Q: What does r²SCAN give for tetragonal Bi2Ge2O7 in I-42d, #122?
A: The formation energy is -1.5 eV/atom.

Q: What does r²SCAN give for a neutral Al vacancy in Al2SeS in R3m (Al-rich)?
A: The formation energy is 2.8 eV.